DFT results

r2SCAN gives monoclinic Sn2Si5C6Ge in No. 8 a density of states within about 0.4 eV of the Fermi energy of 0.090 states/eV per atom.
PBEsol predicts that a (010) slab of orthorhombic BaVS3 in No. 36 (22.8 Å slab) has a magnetic moment of 0.1 μB/atom.
LDA predicts that Pd substituting for Nb in NbTe4 in C2/c (1 in 6) (remark: doubtful: it includes the strain energy of another functional's geometry) has a substitution energy of 2.3 eV.
WC gives SnPbTi2O6 in I4mm a hole effective mass (harmonic mean over directions) of 0.677 mₑ.
HSE06+D3 predicts that triclinic BiSbSe4 in No. 2 has an average volume per atom of 29 Å³ per atom.
MACE-MPA-0+D3(BJ) (machine-learned potential) gives tetragonal Cu2CdO4 in No. 88 a formation enthalpy of -0.8 eV/atom.
HSE03 gives substitutional magnesium on the zinc site in Sr-hardystonite (Sr2ZnSi2O7) (on 1 of 4 sublattice sites) a calculated largest E_g near the Fermi energy of 5.648 eV and a calculated HOMO-LUMO gap of 5.648 eV.
SevenNet-0 (machine-learned potential) predicts that a neutral gallium-on-tin antisite defect in hexagonal Y6GaSn2 in No. 189 (supercell size: 27 atoms, reference: pure elements) has a formation enthalpy of 0.7 eV.
PBEsol+DMFT gives Heusler MnCo2Ge a largest local d moment surviving at long times in the paramagnet of 3.366 μB and a largest instantaneous d-shell magnetic moment of 3.553 μB.
HSE06 predicts that Mo7W2Ir3Pt3Al9 in P1 has an average volume per atom of 15 Å³ per atom.
HSE06 predicts that substitutional cadmium on the zinc site (site 2 of 3) in tetragonal Ca2Zn4Ga3Al in No. 115 (on 1 of 16 sublattice sites) has a substitution energy of 0.2 eV.
r2SCAN gives a (11-20) slab of rhombohedral Ba2SrZn2Ga2 in No. 166 (4.5 Å slab) a density of states within about 0.2 eV of the Fermi energy of 0.913 states/eV per atom.
r2SCAN predicts that substitutional tin on the silver site in L12 Pt3Ag (on 1 of 8 sublattice sites) has a substitution energy of -1.4 eV.
r2SCAN predicts that substitutional phosphorus on the oxygen site (next to 1 W) in huanzalaite (MgWO4) (on 1 of 16 sublattice sites) has a calculated HOMO-LUMO gap of 0.936 eV.
PBEsol gives monoclinic Pb3Zn2S5 in No. 12 an electron effective mass m* of 0.18 mₑ.
PBEsol predicts that the (001) surface of AuAsTe in Pnma (8.6 Å film) has a surface energy per unit area of 0.7 J m-2.
LDA predicts that substitutional vanadium on the molybdenum site (site 1 of 3) in trigonal Mo3SnS7Te in No. 156 (on 1 of 9 sublattice sites) (remark: doubtful: it includes the strain energy of another functional's geometry) has a substitution energy of -0.2 eV.
MACE-MPA-0 (machine-learned potential) predicts that substitutional cobalt on the nickel site in tetragonal NiRh2S4 in No. 141 (on 1 of 4 sublattice sites) has a substitution energy of 0.2 eV.
PBEsol+DMFT gives substitutional silicon on the niobium site in cubic perovskite BaNbO3 in No. 221 (on 1 of 7 sublattice sites) a largest local d moment surviving at long times in the paramagnet of 0.213 μB and a largest instantaneous d-shell magnetic moment of 1.490 μB.
PBEsol predicts that tetragonal Pt4Ni8Al11Ga in No. 139 has a density of states within about 0.4 eV of the Fermi energy of 0.405 states/eV per atom.
HSE06 predicts that tetragonal GeS2 in No. 122 has a calculated largest E_g near the Fermi energy of 3.801 eV and a calculated HOMO-LUMO gap of 3.801 eV. As measured, GeS2 (amorphous) has an optical gap of 3.07 eV (298 K, Tauc gap).
HSEsol predicts that a sheet of CaSb2F12 in C2 (1 layer) has a calculated direct gap E_g,dir of 7.467 eV.
r2SCAN predicts that substitutional phosphorus on the sulfur site (next to 4 Hg) in orthorhombic Hg3ZnS2Se2 in No. 25 (on 1 of 8 sublattice sites) has a substitution energy of 1.4 eV.
SevenNet-0 (machine-learned potential) predicts that trigonal MgCu2Zn3O6 in No. 157 has a modulus of rigidity (Hill average) of 24.51 GPa, an E_Hill of 69.11 GPa, a c11 of 162.2 GPa, a c12 of 122.4 GPa, a c13 of 102.4 GPa and a c33 of 172.0 GPa.